{"compound": "clean Pt(111)", "system": "surface Pt atom (bonded to 8 Pt, and to Al of the adsorbate; level with the adsorbate-free surface's top heavy atom; one of 3 alike) beside the adsorbed product of the step AlMe2* → AlMe* + Me* (earlier: AlMe3 monomer dissociates at its bond to Me), adsorbate coverage of 0.94 per nm²", "method": "r2SCAN ΔSCF on r2SCAN+rVV10 geometries", "remark": "its lab check passed, but had no case like this; one Me had left the Al atom beforehand, which the equation doesn't show; the program warned about the relaxation's electronic state; the product may have lower forms", "core-level Pt 4f7/2 binding energy (from the Fermi level, calibrated to one measured line) [eV]": 70.79, "core-level Pt 4f7/2 binding-energy shift (relative to the substrate's own line) [eV]": -0.28, "initial-state part of the Pt 4f7/2 shift (relative to the substrate's own line) [eV]": -0.46, "final-state (screening) part of the Pt 4f7/2 shift (relative to the substrate's own line) [eV]": 0.18}